1. hexagonal La2O2S, (11-20) surface, 8.1-Å-thick slab: PBE+D3 (remark: doubtful: it includes the strain energy of another functional's geometry) surface energy 1.12 J/m²
2. As2Ba2Cd (Cmc21), (100) surface, 9.1-Å-thick slab: r2SCAN (remark: doubtful: it includes the strain energy of another functional's geometry) surface energy 0.81 J/m²